Calculated properties

| formula | symmetry | theory | result |
|---|---|---|---|
| BiNaCs | P-1 | HSE06 | calculated least direct gap 0.75 eV; calculated band gap with spin-orbit coupling 0.24 eV; calculated least direct gap with spin-orbit coupling 0.40 eV |
| C12H11N3OS | P-1 | r2SCAN+rVV10 | mean Bader charge (C) 0.22 e; mean Bader charge (H) 0.11 e; mean Bader charge (O) -1.24 e; mean Bader charge (N) -0.99 e; mean Bader charge (S) 0.27 e |